{"formula": "orthorhombic Ru₂Si", "sg": "Pnma", "xc": "r²SCAN", "formation energy [eV per atom]": -0.40}
{"formula": "TiN on 1.2 nm HfO2 and 0.5 nm SiO2, oxygen plane with 3 C", "xc": "PBEsol interface lineup with HSE06 oxide band edges", "effective work function [eV]": 4.58}
{"formula": "orthorhombic TlCaI₃", "sg": "Pnma", "xc": "r2SCAN+rVV10", "density [g/cm³]": 5.36, "cohesive energy [eV/atom]": 3.19}
{"formula": "tetragonal Rh₆Ir₃Au", "sg": "P4/mmm", "xc": "PBEsol", "volume [Å³ per atom]": 14.0}
{"formula": "NaNi3O6", "sg": "C2/m", "xc": "r2SCAN+U", "calculated least direct gap [eV]": 0.94}
{"formula": "Li2OsO5", "sg": "I4mm", "xc": "r2SCAN+rVV10", "net magnetic moment [μB per atom]": 0.00}
{"formula": "tetragonal Zr₂Pb(001) surface", "sg": "I4/mmm", "xc": "r²SCAN", "work function [eV]": 3.62}
{"formula": "orthorhombic NaNdTi₂O₆(100) surface", "sg": "Pmn2₁", "xc": "r²SCAN", "surface energy [J/m²]": 1.25}
{"formula": "SnS, doped with 10^19.72 cm⁻³ Na, grown at 550 °C with anion share 1 and 10^−2 bar of hydrogen, annealed at 250 °C", "xc": "HSE (33% exact exchange) defect energies in mass action", "remark": "hydrogen from H2 or its compound with the anion, whichever gives it the lower chemical potential", "log10 of the holes per cm³": 19.74, "log10 of the compensating charge per cm³": 15.73, "supersaturation [eV]": -0.0662}
{"formula": "trigonal WTeSe", "sg": "P3̄m1", "xc": "HSE06+D3", "volume [Å³ per atom]": 20.9}
{"formula": "trigonal LaBiGeO₆", "sg": "P312", "xc": "r2SCAN+rVV10", "net magnetic moment [μB per atom]": 0.00}
{"formula": "orthorhombic MgCo₂SiC", "sg": "Cmcm", "xc": "r²SCAN", "volume [Å³ per atom]": 11.8}